Calculated properties

Task: estimate the PBEsol result for the band of the Si-O stretch of OH bonded to Si (mixed with the bend of OH bonded to Si; motion of the slab's own bonds; the higher in wavenumber of 2 such; 6 modes per cell) at the reacting site before the step O-HfCl3* + Me2NNH2 → O-HfCl2(NHNMe2)* + HCl (earlier: HfCl4 binds at O-H and loses Cl as HCl) on Q³ α-cristobalite SiO$_{2}$(101) surface (4.9 SiOH nm⁻²) (computational cell 1.6 nm² in area).
Answer: average length of the stretching bonds 1.636 Å